## Rb3Ag2CoCl9 (P-3m1)
r2SCAN+U+rVV10 results
nearest neighbours (Co–Cl): 2.42 Å
nearest neighbours (Ag–Cl): 2.52 Å
nearest neighbours (Rb–Cl): 3.51 Å

## Tl5ICl8 (I-4)
r2SCAN+rVV10 results
nearest neighbours (I–Cl): 2.53 Å
nearest neighbours (Tl–Cl): 2.94 Å

## BaPaBr6 (C2/m)
r2SCAN+rVV10 results
nearest neighbours (Pa–Br): 2.78 Å
nearest neighbours (Ba–Br): 3.19 Å

## monoclinic PtCa2Li3O6 (C2/m)
r2SCAN results
nearest neighbours (Li–O): 1.98 Å
nearest neighbours (Pt–O): 2.00 Å
nearest neighbours (Ca–O): 2.31 Å

## trigonal PuAcYO6 (P-31c)
r2SCAN results
nearest neighbours (Pu–O): 2.07 Å
nearest neighbours (Y–O): 2.26 Å
nearest neighbours (Ac–O): 2.56 Å

## trigonal AuPd2Se3 (P-3m1)
r2SCAN results
nearest neighbours (Pd–Se): 2.45 Å
nearest neighbours (Pd–Au): 2.80 Å

## WRu2P (P4/mmm)
r2SCAN results
nearest neighbours (Ru–P): 2.45 Å
nearest neighbours (W–Ru): 2.79 Å

## Sc2IBr2 (C2/m)
r2SCAN+rVV10 results
nearest neighbours (Sc–Br): 2.65 Å
nearest neighbours (Sc–I): 2.86 Å

## cubic InWNb6 (Pm-3)
r2SCAN results
nearest neighbours (Nb–Nb): 2.53 Å
nearest neighbours (Nb–W): 2.91 Å
nearest neighbours (Nb–In): 2.96 Å

## orthorhombic ZnNiCoO9P2 (Pnma)
r2SCAN+U results
nearest neighbours (P–O): 1.49 Å
nearest neighbours (Co–O): 1.69 Å
nearest neighbours (Zn–O): 1.98 Å
nearest neighbours (Ni–O): 1.99 Å

## NaVMoO6 (Cm)
r2SCAN results
nearest neighbours (V–O): 1.62 Å
nearest neighbours (Mo–O): 1.71 Å
nearest neighbours (Na–O): 2.32 Å

## tetragonal InPTe4 (P-42c)
r2SCAN+rVV10 results
nearest neighbours (P–Te): 2.52 Å
nearest neighbours (In–Te): 2.78 Å

## triclinic Li7P3S11 (P-1)
r2SCAN results
nearest neighbours (P–S): 2.00 Å
nearest neighbours (Li–S): 2.38 Å

## tetragonal CuFr2BrCl3 (I4mm)
r2SCAN+rVV10 results
nearest neighbours (Cu–Cl): 2.30 Å
nearest neighbours (Cu–Br): 2.46 Å
nearest neighbours (Fr–Cl): 3.49 Å

## Cm2SiO4(CO3) (P-1)
r2SCAN results
nearest neighbours (C–O): 1.28 Å
nearest neighbours (Si–O): 1.62 Å
nearest neighbours (Cm–O): 2.37 Å

## monoclinic PuTl2I2Br4 (C2/m)
r2SCAN+U results
nearest neighbours (Pu–Br): 2.77 Å
nearest neighbours (Pu–I): 3.00 Å
nearest neighbours (Tl–Br): 3.37 Å

## monoclinic In2Cd3Te6 (C2)
r2SCAN+rVV10 results
nearest neighbours (Cd–Te): 2.78 Å
nearest neighbours (In–Te): 2.78 Å

## Y3PtGa3Sn2 (P-62m)
r2SCAN results
nearest neighbours (Pt–Ga): 2.71 Å
nearest neighbours (Y–Pt): 2.86 Å
nearest neighbours (Ga–Sn): 2.92 Å

## hexagonal CdYbGe (P-62m)
r2SCAN results
nearest neighbours (Cd–Ge): 2.76 Å
nearest neighbours (Yb–Ge): 3.02 Å

## monoclinic SnMn2CuCl8 (P2/m)
r2SCAN+U results
nearest neighbours (Cu–Cl): 2.36 Å
nearest neighbours (Mn–Cl): 2.49 Å
nearest neighbours (Sn–Cl): 2.75 Å

## tetragonal HfMgSc2 (P4/mmm)
r2SCAN results
nearest neighbours (Sc–Hf): 3.15 Å
nearest neighbours (Sc–Mg): 3.24 Å

## monoclinic C9H11N3O4 (P21)
r2SCAN+rVV10 results
nearest neighbours (H–N): 1.01 Å
nearest neighbours (H–O): 1.04 Å
nearest neighbours (C–H): 1.08 Å
nearest neighbours (C–O): 1.23 Å
nearest neighbours (C–N): 1.34 Å

## tetragonal AlCuPd6 (P4/mmm)
r2SCAN results
nearest neighbours (Pd–Al): 2.72 Å
nearest neighbours (Pd–Pd): 2.72 Å
nearest neighbours (Pd–Cu): 2.73 Å

## monoclinic C16H14 (P21)
r2SCAN+rVV10 results
nearest neighbours (C–H): 1.08 Å
nearest neighbours (C–C): 1.34 Å